First-principles data

GGA-PBEsol gives Hf2RuRh (space group Fm-3m) (remark: without LO-TO splitting) a top optical phonon of 169 cm-1. r²SCAN gives Cd2 K1 Rb1 Sb2 (space group P-3m1) (remark: without LO-TO splitting) a top optical phonon of 165 cm-1.